Calculations on cubic Al4PrY [#216] with DFT-PBE yield an average DOS within approximately ±0.4 eV of the Fermi level of 1.391 states/eV per atom, a spin polarization P close to the Fermi level of 59.63 % and a maximum local spin moment of 2.031 μB.
Calculations on a (10-10) slab of CInZr2 MAX phase (film 11.5 angstroms in thickness) with SevenNet-l3i5 (machine-learned potential) yield an E_surf of 1.47 J m⁻².